An O atom (neighbours Ga at 1.95 Å (which has 4 O), Zn at 2.11 Å (4 O), Zn at 2.17 Å (5 O), In at 2.20 Å (5 O); 2.24 Å from the defect) at an O vacancy (charge +2; the missing O was bonded to 1 In, 1 Ga and 2 Zn; nearest metals Zn at 1.9 Å, Ga at 2.4 Å, Zn at 2.5 Å, In at 2.6 Å and Ga at 3.4 Å) in InGaZnO₄ in the amorphous state (broadened by 1 eV, energy scale aligned to the experimental peak of ZnO) was studied in LAK with a full core hole on r2SCAN geometries (remark: not checked against measurements; a learned potential made the glass; includes a lasting rearrangement of the glass), where its absolute height of the 1st of 2 peaks in the oxygen K-edge absorption spectrum equals 1.39 Mb and its σ_peak (O K-edge, 2nd of 2 peaks) equals 0.39 Mb.